## B1 La1 N1 Ni1(100) surface (space group P4/nmm), slab thickness = 3.8 Å
PBEsol results
remark: doubtful: it includes the strain energy of another functional's geometry
surface energy: 1.81 J m-2

## Ag1 S1(010) surface (space group C2/c), slab thickness = 8.5 Å
PBE results
remark: doubtful: it includes the strain energy of another functional's geometry
surface energy: 0.72 J m-2

## O3 Sc1 Y1(100) surface (space group C2/m), slab thickness = 17.5 Å
PBEsol results
surface energy: 0.91 J m-2

## phenacite-type Ge3N4(0001) surface, slab thickness = 6.2 Å
PBE results
surface energy: 1.85 J m-2